Calculated properties

Task: estimate the RPBE on r²SCAN geometries result for nickel diffusing by the vacancy mechanism in rhodium silicide (space group Pnma) (Si-site species + V_Si pair, cell setting with b < a < c) (remark: not checked against measurements; activation energies built on it missed their lab check).
Answer: activation energy for migration in the [010] direction 0.39 eV, upper-bound activation energy for migration in three dimensions 1.55 eV and E_saddle,max (solute hops) − E_min (solute–vacancy pair) 0.16 eV

Q: What does RPBE give for diffusion of the interstitial C in bulk MnP-type NiSi (remark: not checked against measurements)?
A: The activation barrier for migration is 0.89 eV.

Q: What does PBEsol give for diffusion of the interstitial B along the Σ11 (113)[1-10] symmetric tilt grain boundary in fluorite NiSi2 (remark: not checked against measurements; a path might leave an antisite behind; some host atoms leave their sites in the lowest form)?
A: The migration barrier Em, [1-10] direction is 1.27 eV, the migration barrier along the easiest direction, referenced to bulk is 1.20 eV and the migration barrier in the easiest direction minus the bulk's, plus the segregation energy is -1.96 eV.

Q: What does r2SCAN give for V migration by the vacancy mechanism in Ti3SiC2 (space group P63/mmc) (on Si's site, paired with a vacancy of Si) (remark: not checked against measurements; activation energies built on it missed their lab check)?
A: The activation energy for migration within the (001) plane is 1.08 eV and the E_saddle,max (solute hops) − E_min (solute–vacancy pair) is 1.08 eV.

Q: What does optB86b-vdW on r²SCAN geometries give for gold diffusing by the vacancy mechanism in CNTi2 (space group I41/amd) (ordered alloy, substitutional on the Ti site, paired with a Ti vacancy) (remark: not checked against measurements; activation energies built on it missed their lab check)?
A: The activation energy for migration in the [010] direction is 3.15 eV, the upper-bound activation energy for migration in three dimensions is 3.40 eV and the E_saddle,max (solute hops) − E_min (solute–vacancy pair) is 1.77 eV.

Task: estimate the r2SCAN result for diffusion of the pair of substitutional P and a vacancy on Ti sites in bulk C54 TiSi2 (remark: not checked against measurements; the defect's lowest form includes an antisite, and might come apart; a path might leave an antisite behind).
Answer: activation barrier for migration 2.38 eV

Q: What does RPBE give for diffusion of the interstitial H along the Σ9 (221)[1-10] symmetric tilt grain boundary in CsCl-type RuAl (remark: not checked against measurements)?
A: The migration barrier Em, [1-10] direction is 0.36 eV, the migration barrier Em, [11-4] direction is 0.65 eV, the migration barrier along the easiest direction, referenced to bulk is 0.17 eV and the migration barrier in the easiest direction minus the bulk's, plus the segregation energy is -0.23 eV.

Q: What does PBEsol on r²SCAN geometries give for bismuth diffusing by the vacancy mechanism in copper dialuminide (space group I4/mcm) (replacing aluminum, with an aluminum-site vacancy as its partner) (remark: not checked against measurements; an upper bound; activation energies built on it missed their lab check)?
A: The activation energy for migration in the [001] direction is 1.12 eV, the upper limit of the migration energy within the (110) plane is 1.12 eV, the upper-bound activation energy for migration in three dimensions is 1.35 eV and the E_saddle,max (solute hops) − E_min (solute–vacancy pair) is 0.91 eV.

Q: What does r2SCAN give for diffusion of the O vacancy along the Σ5 (310)[001] symmetric tilt grain boundary in rock-salt MgO (with charge 0) (remark: this method missed its lab check; not relaxed in its magnetic state)?
A: The migration barrier Em, [001] direction is 2.96 eV, the migration barrier Em, [1-30] direction is 3.31 eV, the migration barrier along the easiest direction, referenced to bulk is -1.71 eV and the migration barrier in the easiest direction minus the bulk's, plus the segregation energy is -2.39 eV.

Q: What does r2SCAN give for the W vacancy in C11b-WSi2(101) (Si termination) (most stable termination, unreconstructed) (remark: this method missed its lab check on pure metals' adatoms; its lowest form is Si vacancy plus Si on W's site; a lower path may exist; a lower form of the defect may exist; may depend on the cell's size; may not be converged with the cell's size; uses lower magnetic states in which it wasn't relaxed; this ideal face wouldn't be stable in equilibrium)?
A: The hopping barrier along [010] is 3.03 eV, the E_f + Em, diffusion ∥ [010], stoichiometric, 300 °C is 4.19 eV, the transition-state energy relative to the unreconstructed defect for migration along [010] is 3.01 eV, the migration energy barrier transverse to [010] is 3.80 eV, the Arrhenius activation energy for diffusion (formation + migration) at right angles to [010], stoichiometric material at 300 °C is 4.96 eV and the saddle-point energy Esp for jumps transverse to [010], measured from the unreconstructed defect is 3.77 eV.

Q: What does PBEsol give for titanium diffusing interstitially in alpha-quartz germanium dioxide (path: the lowest for long-range travel, charge +2) (remark: not checked against measurements)?
A: The migration energy ΔEm is 2.12 eV, the activation volume for migration (positive when the barrier increases with pressure) is -16.9 Å3, the ∂Em/∂ε_biax in the (001) plane, tensile strain positive is 77 meV/%, the min. dE_m/dε over orientations (uniaxial stress ∥ [100], tensile ε > 0) is 13 meV/% and the max. dE_m/dε over orientations (uniaxial stress ∥ [100], tensile ε > 0) is 34 meV/%.

Task: estimate the r2SCAN result for palladium diffusing interstitially in alpha-alumina (space group R-3c) (path: the lowest for long-range travel, charge +2) (remark: a change of spin could lower the barrier; not checked against measurements).
Answer: migration energy ΔEm 3.00 eV and activation volume for migration (positive when the barrier increases with pressure) 4.3 Å3

Task: estimate the HSE06 result for calcium diffusing interstitially in rutile tin dioxide (space group P42/mnm) (path: the lowest for long-range travel along one line, charge +2) (remark: not checked against measurements).
Answer: migration energy ΔEm 0.21 eV, activation volume for migration (positive when the barrier increases with pressure) 0.2 Å3, ∂Em/∂ε_biax in the (001) plane, tensile strain positive -35 meV/% and slope of the hopping barrier versus tensile strain for uniaxial loading along [100] -7 meV/%

Q: What does PBEsol give for diffusion of the pair of substitutional In and a vacancy on Al sites along the Σ5 (210)[001] symmetric tilt grain boundary in L12 Al3Sc (remark: not checked against measurements)?
A: The migration barrier Em, [001] direction is 0.91 eV, the migration barrier Em, [1-20] direction is 0.91 eV, the migration barrier along the easiest direction, referenced to bulk is -0.14 eV and the migration barrier in the easiest direction minus the bulk's, plus the segregation energy is -1.39 eV.

Task: estimate the PBEsol on r²SCAN geometries result for antimony diffusing by the vacancy mechanism in tantalum disilicide (space group P6222) (replacing silicon, with a silicon-site vacancy as its partner) (remark: not checked against measurements; activation energies built on it missed their lab check).
Answer: activation energy for migration in the [1-10] direction 1.26 eV, upper-bound activation energy for migration in three dimensions 1.32 eV and E_saddle,max (solute hops) − E_min (solute–vacancy pair) 0.89 eV

Q: What does PBEsol give for carbon diffusing interstitially in zinc-blende boron arsenide (path: the lowest for long-range travel, charge 0) (remark: a change of spin could lower the barrier; not checked against measurements)?
A: The migration energy ΔEm is 1.11 eV, the activation volume for migration (positive when the barrier increases with pressure) is 0.8 Å3, the strain derivative of the migration barrier for biaxial strain in the (001) plane (tensile positive), minimum over orientations is -51 meV/%, the rate of change of the diffusion barrier with equibiaxial tensile strain in the (001) plane, highest value over orientations is 69 meV/%, the min. dE_m/dε over orientations (uniaxial stress ∥ [110], tensile ε > 0) is -97 meV/% and the max. dE_m/dε over orientations (uniaxial stress ∥ [110], tensile ε > 0) is 61 meV/%.

Task: estimate the RPBE on r²SCAN geometries result for titanium diffusing interstitially in palladium silicide (space group P-62m) (remark: not checked against measurements).
Answer: activation energy for migration in the [001] direction 2.19 eV, upper-bound activation energy for migration in three dimensions 3.32 eV and solution energy at the highest saddle point, relative to bulk Ti 2.24 eV

Task: estimate the optB86b-vdW on r²SCAN geometries result for rhenium diffusing interstitially in AlCTi2 (space group P63/mmc) (remark: not checked against measurements).
Answer: activation energy for migration within the (001) plane 0.75 eV, upper-bound activation energy for migration in three dimensions 6.70 eV and solution energy at the highest saddle point, relative to bulk Re 2.44 eV

Task: estimate the RPBE on r²SCAN geometries result for gold diffusing interstitially in trinickel silicide (space group Pm-3m) (remark: not checked against measurements).
Answer: barrier to long-range 3D migration 1.36 eV and solution energy at the highest saddle point, relative to bulk Au 5.54 eV

Q: What does PBEsol on r²SCAN geometries give for palladium diffusing by the vacancy mechanism in hafnium (space group P63/mmc) (replacing hafnium, with a hafnium-site vacancy as its partner) (remark: not checked against measurements)?
A: The activation energy for migration within the (001) plane is 0.77 eV, the upper-bound activation energy for migration in three dimensions is 0.85 eV, the E_saddle,max (solute hops) − E_min (solute–vacancy pair) is 0.77 eV and the impurity–vacancy binding energy (positive if attractive) is 0.06 eV.

Q: What does RPBE on r²SCAN geometries give for rhodium diffusing by the vacancy mechanism in dinickel silicide (space group Pnma) (Ni-site species + V_Ni pair, cell setting with b < a < c) (remark: not checked against measurements; activation energies built on it missed their lab check)?
A: The activation energy for migration in the [010] direction is 1.11 eV, the upper limit of the migration energy within the (100) plane is 1.67 eV, the upper-bound activation energy for migration in three dimensions is 1.80 eV and the E_saddle,max (solute hops) − E_min (solute–vacancy pair) is 1.06 eV.

Q: What does PBEsol give for diffusion of the pair of substitutional P and a vacancy on Si sites along the Σ5 (310)[001] symmetric tilt grain boundary in fluorite CoSi2 (remark: not checked against measurements; a lower path may exist)?
A: The migration barrier Em, [1-30] direction is 2.83 eV.

Task: estimate the RPBE result for diffusion of the pair of substitutional Al and a vacancy on Ta sites along the Σ13 (31-40) twin boundary in WC-type TaN (remark: not checked against measurements).
Answer: migration barrier Em, [0001] direction 2.52 eV and migration barrier Em, [5-720] direction 4.64 eV

Q: What does RPBE on r²SCAN geometries give for scandium diffusing by the vacancy mechanism in niobium diboride (space group P6/mmm) (replacing niobium, with a niobium-site vacancy as its partner) (remark: not checked against measurements; activation energies built on it missed their lab check)?
A: The activation energy for migration within the (001) plane is 6.01 eV, the upper-bound activation energy for migration in three dimensions is 8.36 eV and the E_saddle,max (solute hops) − E_min (solute–vacancy pair) is 5.09 eV.

Q: What does r2SCAN give for palladium diffusing interstitially in AlN2Ti (space group I41/amd) (chemically ordered alloy) (remark: not checked against measurements)?
A: The activation energy for migration in the [100] direction is 1.74 eV, the barrier to long-range 3D migration is 1.92 eV and the solution energy at the highest saddle point, relative to bulk Pd is 10.89 eV.

Q: What does r2SCAN give for tin diffusing interstitially in iridium monosilicide (space group Pnma) (lattice parameters b < a < c) (remark: not checked against measurements)?
A: The activation energy for migration in the [010] direction is 2.44 eV, the barrier to long-range 3D migration is 2.68 eV and the solution energy at the highest saddle point, relative to bulk Sn is 5.18 eV.

Task: estimate the PBEsol result for diffusion of the interstitial H along the Σ5 (310)[001] symmetric tilt grain boundary in diamond-cubic Si (with charge -1) (remark: not checked against measurements; no finite-size charge correction; a filled level lies in the conduction band, so the defect's own charge may not be the cell's).
Answer: migration barrier Em, [1-30] direction 0.84 eV and migration barrier along the easiest direction, referenced to bulk 0.06 eV

Q: What does PBEsol on r²SCAN geometries give for lanthanum diffusing interstitially in N5Ta4 (space group I4/m) (remark: not checked against measurements; a lower path may be missing)?
A: The activation energy for migration in the [001] direction is 5.37 eV, the upper-bound activation energy for migration in three dimensions is 5.37 eV and the solution energy at the highest saddle point, relative to bulk La is 7.89 eV.

Q: What does r2SCAN give for manganese diffusing by the vacancy mechanism in N2TaTi (space group I41/amd) (ordered alloy, substitutional on the N site, paired with a N vacancy) (remark: not checked against measurements; a lower path may be missing; activation energies built on it missed their lab check)?
A: The barrier to long-range 3D migration is 1.89 eV and the E_saddle,max (solute hops) − E_min (solute–vacancy pair) is 1.06 eV.

Q: What does RPBE on r²SCAN geometries give for palladium diffusing interstitially in tantalum diboride (space group P6/mmm) (remark: not checked against measurements)?
A: The activation energy for migration within the (001) plane is 4.19 eV, the upper-bound activation energy for migration in three dimensions is 4.21 eV, the solution energy at the highest saddle point, relative to bulk Pd is 10.53 eV, the true interstitial energy above the ground-state configuration on a host lattice site is 4.03 eV and the Em for the direct interstitial mechanism, solute never residing on a host site is 0.16 eV.

Task: estimate the PBEsol on r²SCAN geometries result for beryllium diffusing by the vacancy mechanism in platinum dialuminide (space group Fm-3m) (replacing aluminum, with an aluminum-site vacancy as its partner) (remark: not checked against measurements; activation energies built on it missed their lab check).
Answer: barrier to long-range 3D migration 0.87 eV and E_saddle,max (solute hops) − E_min (solute–vacancy pair) 0.87 eV

Task: estimate the r2SCAN result for indium diffusing by the vacancy mechanism in pentatitanium trisilicide (space group P63/mcm) (replacing titanium, with a titanium-site vacancy as its partner) (remark: not checked against measurements; an upper bound; activation energies built on it missed their lab check).
Answer: activation energy for migration in the [001] direction 2.76 eV, upper-bound activation energy for migration in three dimensions 3.75 eV and E_saddle,max (solute hops) − E_min (solute–vacancy pair) 1.03 eV